AgCa2O3 in C2/m
functional: r2SCAN
formation energy from the elements: -2.2 eV atom⁻¹